Computed values

Task: estimate the DFT (r2SCAN) result for Co2N3W (space group Imm2, No. 44).
Answer: formation energy -0.1 eV/atom

Q: What does DFT-PBEsol give for HfIr2Pt4Ti (space group I4/mmm, No. 139)?
A: The density is 19.21 g/cm³, the energy above the convex hull of competing phases is 60 meV/atom and the DOS at the Fermi level is 0.62 per eV per atom.

Task: estimate the DD-r2SCANH with spin-orbit coupling result for Zn3Al4O9 (space group R3m).
Answer: calculated energy gap 5.5 eV

Task: estimate the DFT (r2SCAN) result for AlC2GaTi2V2 (space group P-6m2, No. 187).
Answer: magnetic moment 0.0 μB per atom

Q: What does r2SCAN+U+rVV10 give for Fe6O7(001) (space group C2, No. 5)?
A: The ionisation energy is 4.6 eV.

Q: What does r2SCAN+rVV10 give for AsBaFZn (space group P4/nmm, No. 129)?
A: The density is 5.85 g/cm³, the energy above the convex hull of competing phases is -29 meV/atom and the cohesive energy Ec is 4.09 eV/atom.

Task: estimate the DFT (r2SCAN) result for η-NNi2Ti4.
Answer: average surface energy γ_avg of the Wulff particle 2.57 J/m^2, flatness of the equilibrium crystal habit 1, elongation of the Wulff shape 1, sphericity of the equilibrium crystal shape 0.98 and E_form (5 nm NP) -0.644 eV/atom

Task: estimate the DFT (r2SCAN) result for the (102) surface of NiCuZn2 (space group P4/mmm) (no spin).
Answer: work function 4.8 eV

Task: estimate the DFT (r2SCAN) result for Ba6O26Sr6Tl (space group P-1, No. 2).
Answer: V/N 16 A^3/atom

Task: estimate the DFT (r2SCAN) result for MgNSc3 (space group Pm-3m, No. 221).
Answer: V/N 18 A^3/atom

Task: estimate the r2SCAN+U result for Mg10Ni5Sc4O21 (space group C2/m).
Answer: elastic shear modulus 107 GPa and tensile modulus 264 GPa

Task: estimate the DFT (r2SCAN) result for AlGaN2 (space group Pmc2_1, No. 26).
Answer: B0 204 GPa